Simulation summary

Task: estimate the PBEsol on HSE06 geometries result for substitutional arsenic on the silicon site in beta-silicon nitride (P6₃/m) (charge 0, spin 1/2, about Cs symmetry, nucleus: N with 2 Si at 1.68 to 1.71 Å and 1 As at 1.93 Å, 1.93 Å from the atom with the most spin, mean of 2 alike) (remark: this charge is never the stable one).
Answer: ¹⁴N isotropic hyperfine coupling constant 82.0 MHz, axial part b of the ¹⁴N hyperfine interaction (A∥ = a_iso + 2b) 9.88 MHz, e²Qq/h (¹⁴N) -2.36 MHz and site spin magnetisation (Voronoi-cell integration) 0.208 electrons

Task: estimate the DD-PBE0 on HSE06 geometries result for substitutional lithium on the gallium site in GaN (gallium nitride) (charge 0, spin 1, about Cs symmetry, nucleus: N with 3 Ga at 1.89 to 1.91 Å and 1 Li at 1.91 Å, 3.4 Å from the atom with the most spin, mean of 2 alike).
Answer: ¹⁴N isotropic hyperfine coupling constant 2.40 MHz, axial part b of the ¹⁴N hyperfine interaction (A∥ = a_iso + 2b) 1.61 MHz, e²Qq/h (¹⁴N) -1.74 MHz and site spin magnetisation (Voronoi-cell integration) 0.072 electrons